LaLuAl2O6 in P4/mmm, at 6 GPa
functional: HSE06
volume change: -2.530 %

Sc₄RuCo in I422, tetragonal, at a pressure of 8 GPa
functional: r²SCAN
volume change: -7.043 %

Al₂NP in R3m, rhombohedral, at a pressure of 6 GPa
functional: r²SCAN
volume change: -4.406 %

PbCdSTe in R3m, rhombohedral, at a pressure of 0.5 GPa
functional: HSE06
volume change: -0.879 %

luzonite (Cu₃AsS₄), at a pressure of 6 GPa
functional: r²SCAN
volume change: -6.112 %

YRu₂Cd₃ in P6/mmm, hexagonal, at a pressure of 5 GPa
functional: r²SCAN
volume change: -3.914 %

Co5Al in P-62m, at 2 GPa
functional: GGA-PBEsol
volume change: -0.903 %

C8H8BrNO2 in P21, at 1 GPa
functional: r²SCAN+D3(BJ)
remark: doubtful: two programs disagree under rVV10
volume change: -6.616 %

Ti₃Co₁₃ in P6̄m2, hexagonal, at a pressure of 16 GPa
functional: r²SCAN
remark: doubtful
volume change: -6.623 %

CaMnAsH in P4/nmm, tetragonal, at a pressure of 10 GPa
functional: GGA-PBEsol
volume change: -10.92 %

HfTaO4 in P4/nmm, at 10 GPa
functional: r²SCAN
volume change: -3.163 %

Cu₄Co₈Sn₃Si in R3̄m, rhombohedral, at a pressure of 4 GPa
functional: GGA-PBEsol
volume change: -1.897 %

NbMoS₄ in R3m, rhombohedral, at a pressure of 1.5 GPa
functional: r²SCAN+D3(BJ)
volume change: -2.865 %

Ga₆Al₂Se₅S₃ in P3m1, trigonal, at a pressure of 1 GPa
functional: HSE06+D3
volume change: -3.947 %

W₃ZrS₇Te in P3m1, trigonal, at a pressure of 4 GPa
functional: r²SCAN+D3(BJ)
volume change: -6.534 %

Zr₆PdSe₂ in P6̄2m, hexagonal, at a pressure of 15 GPa
functional: r²SCAN
volume change: -9.229 %

Zr₅N₄ in R3̄m, rhombohedral, at a pressure of 15 GPa
functional: r²SCAN
volume change: -5.950 %

Sc₂InO in R3̄m, rhombohedral, at a pressure of 4.5 GPa
functional: r²SCAN
volume change: -3.791 %

ordered Ge₀.₈₇₅Si₀.₁₂₅C in R3m, rhombohedral, at a pressure of 1.5 GPa
functional: r²SCAN+rVV10
volume change: -1.337 %

ZnTe in P6₃/mmc, hexagonal, at a pressure of 2 GPa
functional: GGA-PBEsol
volume change: -4.576 %

Bi3SbSeTe5 in R3m, at 1 GPa
functional: HSE06+D3
volume change: -3.233 %

HfSnTe₄ in P3̄m1, trigonal, at a pressure of 2 GPa
functional: r²SCAN+D3(BJ)
volume change: -6.628 %

NbMoSe₄ in R3m, rhombohedral, at a pressure of 8 GPa
functional: r²SCAN+D3(BJ)
volume change: -11.14 %

CrCo₄Ga₃ in P4/mmm, tetragonal, at a pressure of 16 GPa
functional: GGA-PBEsol
volume change: -6.342 %